| crystal | space group | case | theory | remark | result |
|---|---|---|---|---|---|
| tetragonal Al₄Ga₃Sr | P4/mmm, #123 | tin dopant on an aluminum site, 1 out of 16 | r²SCAN-L | doubtful: it includes the strain energy of another functional's geometry | energy of substitution 0.66 eV |
| RbNbCl6 | R-3 | - | MS0 | doubtful: it includes the strain energy of another functional's geometry | ΔHf -1.59 eV per atom |